| Crystal | Space group | Functional | Remark | Result |
|---|---|---|---|---|
| tetragonal MoO2(100)/Mo2C(010) | - | r2SCAN+rVV10 | - | work of separation 3.49 J/m²; shortest distance across 1.98 Å; contact potential 1.94 eV |
| film of SrN2O6(110) on NaMgF3(001), lattice match 3 | - | r2SCAN+rVV10 with HSE06 band edges | - | valence offset (film less substrate) 1.31 eV; conduction offset (film less substrate) -2.52 eV |
| TiW(100) [bcc (100)]/tetragonal MoO2(001) | - | r2SCAN+rVV10 | - | work of separation 4.07 J/m²; shortest distance across 1.81 Å; contact potential -0.533 eV |
| Hf3Si2(100)/Cu3Au(110) | - | r2SCAN+rVV10 | - | work of separation 3.44 J/m²; shortest distance across 2.39 Å; contact potential -1.05 eV |
| film of In2Si2O7(110) on MgBr2(0001) | - | r2SCAN+rVV10 with HSE06 band edges | - | valence offset (film less substrate) -0.196 eV; conduction offset (film less substrate) -0.877 eV |
| tetragonal TiNiAu intermetallic | No. 107 | r2SCAN+rVV10 | - | work of adhesion to Zn(0001) by r2SCAN+rVV10 2.74 J/m² |
| Pd(100)/La2O2S(01-11) contact | - | r2SCAN+rVV10 with HSE06 band edges | this method failed a lab check: a barrier's change between two metals on one substrate | electron barrier 1.64 eV; hole barrier 2.45 eV |
| rhombohedral Fe3Rh2Ga3 intermetallic | No. 160 | DFT (r2SCAN) | the magnetic order is undecided | largest atomic moment 3.10 μB; magnetisation 0.00 T; size of the spin polarisation at Fermi level 0.00 %; lead of parallel spins over the best other order -1 meV per magnetic atom |
| SnSe2/In2Se3-oct van der Waals heterostructure | - | r2SCAN+rVV10 | - | binding energy 12.4 meV/Å²; spacing 3.49 Å; interface dipole -0.0409 eV |
| PrMg(100)/Mg3Sb2(0001) | - | r2SCAN+rVV10 | this method failed a lab check: work of separation | work of separation 1.53 J/m² |
| Ag(111)/Rb2S3(110) | - | r2SCAN+rVV10 | - | shortest distance across 2.68 Å; interface dipole 1.71 eV |
| Al6Ge5(11-20)/Ba2NF(0001) | - | r2SCAN+rVV10 | - | work of separation 1.34 J/m²; shortest distance across 1.75 Å; interface dipole 1.88 eV |
| P-6m2 WC(10-10) on Fm-3m Al(100) | - | r2SCAN+rVV10 | - | work of separation 4.37 J/m²; shortest distance across 2.08 Å; contact potential 1.22 eV |
| Sc/a-HfSiO4 stack | - | r2SCAN with HSE06 band edges | a learned potential made the glass; doubtful | hole barrier 5.20 eV |
| PtGe2 on Ge(001) | - | DFT (r2SCAN) | - | interface energy 0.911 J/m² |
| CuAl(001)/KMgF3(100) | - | r2SCAN+rVV10 | - | shortest distance across 2.17 Å; interface dipole 1.20 eV |
| Bi3Ru/a-SiO2 stack | - | r2SCAN with HSE06 band edges | a learned potential made the glass; doubtful | hole barrier 5.14 eV |
| Re(10-10)/NdAlO3(10-11) | - | r2SCAN+rVV10 | - | shortest distance across 2.01 Å; interface dipole 1.44 eV |
| Y3Ge4(001)/Sb2S3(100) | - | r2SCAN+rVV10 | - | shortest distance across 2.25 Å; interface dipole -1.19 eV |
| Ge/Si1−xGex (x = 0.9375) interface grown on Si0.5Ge0.5(110) | - | HSE06+SOC | - | electron barrier from the first layer into the second 0.0215 eV; hole barrier from the first layer into the second 0.0656 eV; computed first layer's gap 0.548 eV; computed second layer's gap 0.635 eV |
| WSTe/WSeTe van der Waals heterostructure | - | r2SCAN+rVV10 | - | binding energy 18.0 meV/Å²; spacing 3.98 Å; interface dipole -0.0109 eV |
| HfSi2 on Si(001), with As segregated at the interface | - | r2SCAN with HSE06 band edges | this method failed a lab check: a barrier's change on adding atoms | electron barrier 0.129 eV; hole barrier 0.990 eV |
| film of CrN(100) on NaBr(100) | - | r2SCAN+rVV10 with HSE06 band edges | - | valence offset (film less substrate) 2.75 eV; conduction offset (film less substrate) -0.964 eV |
| Pnma Mg2SiO4(100) on P63mc AlN(10-10) | - | r2SCAN+rVV10 with HSE06 band edges | - | valence offset (film less substrate) -1.56 eV; conduction offset (film less substrate) -0.418 eV |